Simulation summary

| Compound | Symmetry | Method | Remark | Electron effective mass [m_e] |
|---|---|---|---|---|
| Ba<sub>3</sub>Sn<sub>2</sub>O<sub>7</sub> (barium tin oxide) | #65 | DFT (PBEsol) | - | 0.30 |
| ZnN<sub>6</sub> (zinc nitride) | #5 | r2SCAN meta-GGA | doubtful | 1.44 |
| SrSn<sub>4</sub>Se<sub>5</sub> (strontium tin selenide) | #71 | rev-vdW-DF2 | doubtful: the gap is so narrow that the bands may be inverted | 0.14 |
| RbLiTe (rubidium lithium telluride) | #187 | r2SCAN meta-GGA | - | 0.29 |
| Zn7S2Te5 | R3m | r2SCAN meta-GGA | - | 0.17 |
| Au<sub>2</sub>AlGaS<sub>4</sub> (gold aluminum gallium sulfide) | #82 | r²SCAN+rVV10 | - | 0.14 |
| BaSiF<sub>6</sub> | #225 | r²SCAN+D4 | - | 0.63 |
| Cd2Zn2Se3Te | R3m | DFT (PBEsol) | - | 0.06 |
| OsP<sub>4</sub> (osmium phosphide) | #20 | DFT (PBEsol) | - | 0.33 |
| SrPbHg2O2S2 | P3m1 | mBEEF | - | 0.31 |
| CaB<sub>2</sub>SiO<sub>6</sub> | #148 | AK13 | - | 2.02 |
| AsBi3P2 | Cm | HSE06+D3(BJ) | doubtful: the gap is so narrow that the bands may be inverted | 0.25 |
| Rb<sub>2</sub>Na<sub>2</sub>HfTe<sub>4</sub> (rubidium sodium hafnium telluride) | #21 | r²SCAN+D3(BJ) | - | 1.22 |
| Ag<sub>3</sub>AsS<sub>4</sub> | #121 | TM | - | 0.13 |
| Sc<sub>2</sub>InYN<sub>4</sub> (scandium indium yttrium nitride) | #160 | r2SCAN meta-GGA | - | 0.44 |
| In3Al4As7 | R3m | HISS+SOC | - | 0.10 |
| InGaAl₂Sb₄ (indium gallium aluminum antimonide) | I-4, no. 82 | r2SCAN meta-GGA | doubtful | 0.16 |
| SrCaSc2P2O2 | Pm | SG4 | doubtful | 0.95 |
| Cs<sub>3</sub>OI | #221 | N12 | - | 0.32 |
| GeSc<sub>4</sub>STe<sub>6</sub> | #164 | r²SCAN+rVV10 | doubtful: the gap is so narrow that the bands may be inverted | 0.80 |
| Al<sub>5</sub>PAsSb<sub>3</sub> | #160 | r2SCAN meta-GGA | - | 0.17 |
| Rb<sub>2</sub>YGaBr<sub>6</sub> (rubidium yttrium gallium bromide) | #148 | HSE06 hybrid DFT | doubtful | 0.76 |
| Zn<sub>5</sub>S<sub>4</sub>Se | #8 | WC | - | 0.15 |
| CaGa<sub>2</sub>SiPN<sub>3</sub> | #8 | r2SCAN meta-GGA | - | 0.25 |
| Mg<sub>2</sub>SnGeAs<sub>2</sub>P<sub>2</sub> | #5 | DFT (PBEsol) | - | 0.10 |
| SnPb<sub>4</sub>S<sub>2</sub>Te<sub>3</sub> | #8 | r²SCAN-L | - | 0.22 |
| In<sub>3</sub>Ga<sub>2</sub>Al<sub>2</sub>As<sub>7</sub> (indium gallium aluminum arsenide) | #119 | DFT-LDA | doubtful: the gap is so narrow that the bands may be inverted | 0.03 |
| Mg<sub>3</sub>GeN<sub>3</sub> | #148 | r2SCAN meta-GGA | - | 1.02 |
| CaCd<sub>2</sub>ZnTe<sub>4</sub> (calcium cadmium zinc telluride) | #160 | DFT-LDA | - | 0.10 |
| Al<sub>2</sub>AsSb | #156 | TM | - | 0.13 |
| NbPtIn | F-43m | r²SCAN-L | - | 0.13 |
| InGaB3N5 | Cm | DFT (PBEsol) | - | 0.50 |